Calculated properties

Formula, Case, Functional, Remark, Harmonic wavenumber [cm-1]
low-cristobalite SiO2(101) (single-silanol coverage: 4.9 nm⁻²), "band of the symmetric Hf-O stretch of O bonded to C and Hf (mixed with the O-C stretch of CH3 bonded to O; one mode per cell) at the reacting site before the step O-Hf(OMe)3* + H2O → O-Hf(OH)(OMe)2* + MeOH (earlier: Hf(OMe)4 monomer binds at O-H and loses OMe as MeOH), cell area 1.6 nm²", rev-vdW-DF2, "such values missed their lab check in r2SCAN+rVV10; less sure, as it couples to atoms that were held", 494